DFT results

crystal, case, functional, remark, shortest bond from adsorbate S to surface Mo [Å]
"MeSH adsorbed on Mo(110), with half a layer of O in threefold hollows (2×1)", "coverage 0.89 per nm², intact", vdW-DF2, "at best metastable, as a reacted form is lower in r2SCAN+rVV10", 2.75